The (110) surface of tetragonal FeNi4Zn3 (space group P4/mmm, no. 123) was studied in r2SCAN meta-GGA, where its surface energy per unit area equals 1.99 J m⁻². Within r2SCAN meta-GGA, the (110) surface of HfNiPb (space group F-43m) (no spin) is found to have a surface energy per unit area of 1.82 J m⁻².